First-principles data

r2SCAN+rVV10//rev-vdW-DF2 gives an adlayer of NH on Al-terminated Ni2Al3(10-11) (1.21 nm² cell) (remark: not checked against measurements; the surface itself rearranges; lies above a mixture of thinner and denser layers in rev-vdW-DF2) a ΔE_f per adsorbate at 11.6 nm^-2 vs. NH₃(g) and H₂(g), mean of -0.92 eV.
rev-vdW-DF2 gives NH₂(ads) on Ir(100) (lateral cell area: 1.19 nm²) a ΔE_f per adsorbate at 10.1 nm^-2 vs. NH₃(g) and H₂(g), mean of -0.48 eV, a ΔE_f per adsorbate at 11.8 nm^-2 vs. NH₃(g) and H₂(g), mean of -0.32 eV and a ΔE_f per adsorbate at 13.4 nm^-2 vs. NH₃(g) and H₂(g), mean of -0.20 eV.
rev-vdW-DF2 gives NH(ads) on Rh(100) (lateral cell area: 1.16 nm²) (remark: the surface itself rearranges) a ΔE_f per adsorbate at 12.0 nm^-2 vs. NH₃(g) and H₂(g), mean of 0.30 eV and a ΔE_f per adsorbate at 13.8 nm^-2 vs. NH₃(g) and H₂(g), mean of 0.37 eV.
optB88-vdW//rev-vdW-DF2 gives an acac adlayer on Al/Ru-terminated RuAl(110) (1.77 nm² cell, acac: acetylacetonate) (remark: not checked against measurements) an integral formation energy per adsorbate at 0.6 nm⁻² coverage, vs. CH₄(g), H₂O(g) and H₂(g) of 3.26 eV, an integral formation energy per adsorbate at 1.1 nm⁻² coverage, vs. CH₄(g), H₂O(g) and H₂(g) of 3.18 eV, an integral formation energy per adsorbate at 1.7 nm⁻² coverage, vs. CH₄(g), H₂O(g) and H₂(g) of 3.28 eV, an integral formation energy per adsorbate at 2.3 nm⁻² coverage, vs. CH₄(g), H₂O(g) and H₂(g) of 3.35 eV, an integral formation energy per adsorbate at 2.8 nm⁻² coverage, vs. CH₄(g), H₂O(g) and H₂(g) of 3.43 eV and an integral formation energy per adsorbate at 3.4 nm⁻² coverage, vs. CH₄(g), H₂O(g) and H₂(g) of 3.80 eV.
optB88-vdW//rev-vdW-DF2 gives an adsorbed C₂H₅ layer on ZrAl₃(110) (D0₂₃ structure, Al-terminated) (lateral cell area: 1.47 nm²) (remark: not checked against measurements; the surface itself rearranges; at best metastable in rev-vdW-DF2; may be far too high, as forms that rebuild the surface were set aside) a ΔE_f per adsorbate at 8.8 nm^-2 vs. CH₄(g) and H₂(g), mean of 1.51 eV and a ΔE_f per adsorbate at 10.2 nm^-2 vs. CH₄(g) and H₂(g), mean of 1.79 eV.
rev-vdW-DF2 gives an adlayer of atomic P on Al/Cu-terminated θ-CuAl₂(101) (lateral cell area: 1.41 nm²) (remark: not checked against measurements; the surface itself rearranges; at best metastable in rev-vdW-DF2; may be far too high, as forms that rebuild the surface were set aside) a ΔE_f per adsorbate at 14.9 nm^-2 vs. PH₃(g) and H₂(g), mean of -0.39 eV.
r2SCAN+rVV10//rev-vdW-DF2 gives adsorbed nitrogen atoms on the Al/Cu-terminated η2-CuAl(001) surface, indexed with b < c < a (lateral cell area: 1.23 nm²) (remark: not checked against measurements) an average formation energy per adsorbate at a coverage of 0.8 nm⁻², relative to gas-phase N₂ of -0.55 eV.
rev-vdW-DF2 predicts that a layer of adsorbed dimethylacetamidinate ligands on the Al-terminated (100) facet of NiAl (1.49 nm² cell, Me-amd: N,N'-dimethylacetamidinate) (remark: not checked against measurements) has an integral formation energy per adsorbate at 0.7 nm⁻² coverage, vs. CH₄(g), NH₃(g) and H₂(g) of 1.58 eV, an integral formation energy per adsorbate at 1.3 nm⁻² coverage, vs. CH₄(g), NH₃(g) and H₂(g) of 1.63 eV, an integral formation energy per adsorbate at 2.0 nm⁻² coverage, vs. CH₄(g), NH₃(g) and H₂(g) of 1.70 eV, an integral formation energy per adsorbate at 2.7 nm⁻² coverage, vs. CH₄(g), NH₃(g) and H₂(g) of 1.74 eV, an integral formation energy per adsorbate at 3.3 nm⁻² coverage, vs. CH₄(g), NH₃(g) and H₂(g) of 2.01 eV and an integral formation energy per adsorbate at 4.0 nm⁻² coverage, vs. CH₄(g), NH₃(g) and H₂(g) of 2.51 eV.